First-principles data

Crystal  Symmetry  System  Method  Remark  Result
4H-SiC  -  Ga$_{\mathrm{Si}}$–F$_{\mathrm{i}}$ center, 4H polytype, charge -1, spin 1/2, on the hexagonal site of Si, about C1 symmetry, nucleus: F with 2 Si at 1.79 to 1.97 Å and 1 Ga at 1.95 Å, part of the defect, 2.25 Å from the atom with the most spin  r2SCAN on HSE06 geometries  this charge is never the stable one; in a test radical the isotropic part was over 25% off the all-electron value  isotropic ¹⁹F hyperfine coupling constant 198 MHz; ¹⁹F axial hyperfine parameter (A∥ − a$_{iso}$)/2 110 MHz
wurtzite BeO  P63mc  La on Be's site, charge +1, no free-carrier scattering, averaged over directions  PBEsol (partly with r2SCAN force constants) + T-matrix and Boltzmann transport  the same calculation in r2SCAN missed its lab check on dopants that give free carriers; the defect's scattering is probably a little low  defect density required to reduce the lattice thermal conductivity by 10% at 300 K 3e+18 cm⁻³; defect density required to reduce the lattice thermal conductivity by 50% at 300 K 4.2e+19 cm⁻³
bare Co(0001) surface  -  ordered monolayer of the sulfonic acid C6H6O3S (R-SO3H → RSO3* + ½ H2, R = phenyl), 4.76 × 10¹⁴ molecules/cm², 2 per cell  BEEF-vdW on rev-vdW-DF2 geometries  not checked against measurements  reaction energy per molecule relative to the uncoated surface and gas-phase molecules (negative = favorable) -1.06 eV; WF of the uncoated surface 5.14 eV
La:ZrO$_2$ in the antipolar Pbca phase, 6.25 cation% La, with compensating V_O on 1.56% of O sites  -  epitaxial constraint: polar phase (001), biaxial strain +2%, orientation of lowest energy for this phase, 1 SQS, Zr$_{30}$La$_2$O$_{63}$  r²SCAN  not checked against measurements  calculated bandgap (counting any defect levels) 4.1 eV